{"formula": "(11-20)-oriented MgCu2Se2 surface", "sg": "R-3m", "case": "thickness t = 11.7 Å", "xc": "HSEsol", "calculated VBM–CBM gap [eV]": 1.54}
{"formula": "(100)-oriented SrCrNiP2 surface", "sg": "I-4m2", "case": "thickness t = 7.6 Å", "xc": "HSE", "remark": "doubtful", "calculated VBM–CBM gap [eV]": 0.00}
{"formula": "(010)-oriented Ti2Ru surface", "sg": "Cmcm", "case": "thickness t = 6.6 Å", "xc": "vdW-DF-cx", "calculated VBM–CBM gap [eV]": 0.00}
{"formula": "(001)-oriented RbNaMgO2 surface", "sg": "C2/c", "case": "thickness t = 6.9 Å", "xc": "HLE16", "calculated VBM–CBM gap [eV]": 2.61}
{"formula": "(101)-oriented PtCuGa4 surface", "sg": "P4/mmm", "case": "thickness t = 13.5 Å", "xc": "HISS+SOC", "calculated VBM–CBM gap [eV]": 0.00}
{"formula": "LaPtGa3", "sg": "Fmm2", "xc": "MS0", "calculated VBM–CBM gap [eV]": 0.00}
{"formula": "(10-11)-oriented HgAs2 surface", "sg": "P-3m1", "case": "thickness t = 11.1 Å", "xc": "HSE", "calculated VBM–CBM gap [eV]": 0.00}
{"formula": "In3AlP2SbAs", "sg": "Cm", "xc": "GGA-PBEsol", "calculated VBM–CBM gap [eV]": 0.21}
{"formula": "(110)-oriented eta-manganese(II) nitride surface", "case": "thickness t = 5.9 Å", "xc": "HSE", "remark": "not the ground state", "calculated VBM–CBM gap [eV]": 0.00}
{"formula": "Mo2C", "sg": "R-3m", "case": "(11-20) surface, 8.9 Å film", "xc": "HSE", "calculated VBM–CBM gap [eV]": 0.00, "experimental value": "bulk Mo2C (phase not stated): band gap 0 eV (a metal, no gap)"}
{"formula": "(100)-oriented La4Pd2Ag5 surface", "sg": "P2/m", "case": "thickness t = 14.8 Å", "xc": "HSE", "calculated VBM–CBM gap [eV]": 0.00}
{"formula": "Zr3Ta3Si2Ge", "sg": "P-62m", "xc": "mBEEF", "calculated VBM–CBM gap [eV]": 0.00}
{"formula": "orthorhombic LaYO3", "sg": "Pnma", "xc": "HISS", "calculated VBM–CBM gap [eV]": 7.18}
{"formula": "NaO3", "sg": "Imm2", "case": "(010) surface, 16.2 Å film", "xc": "HSE03", "calculated VBM–CBM gap [eV]": 0.00}
{"formula": "KBH4", "sg": "P42/nmc", "case": "(001) surface, 6.5 Å film", "xc": "PBEsol+D3(BJ)", "calculated VBM–CBM gap [eV]": 5.81}
{"formula": "NiMoO4", "sg": "Cmcm", "case": "(110) surface, 9.4 Å film", "xc": "r²SCAN", "calculated VBM–CBM gap [eV]": 1.14, "experimental value": "bulk NiMoO4 (C2/m): optical gap 2.81 eV (powder, UV-Vis diffuse reflectance)"}